Calculated properties

With GGA-PBEsol, we obtain for Na$_2$LaYTeS$_3$ (Pm, No. 6) an enthalpy of formation of -1.69 eV per atom. Calculations on a (10$\bar{1}$0)-oriented surface of Sc$_2$FeCo$_3$ (P6$_3$/mmc, No. 194) (film thickness 4.2 Å) with PBEsol+DMFT yield a largest screened d-shell local moment in the paramagnetic phase of 1.639 Bohr magnetons and a largest instantaneous d-shell magnetic moment of 2.256 Bohr magnetons.